First-principles data

Calculations on Ga4O12Sb3Sc [P2] with hybrid DFT (HSE06) (remark: doubtful: the cell and its end members may not have kept one structure) yield an energy of mixing from ScGaO3 and SbGaO3 in the Pcca structure of 17.21 meV/atom.

Calculations on Ga4O12SbSc3 [P2] with DFT (PBEsol) (remark: doubtful: the cell and its end members may not have kept one structure) yield an energy of mixing from ScGaO3 and SbGaO3 in the Pcca structure of 7.032 meV/atom.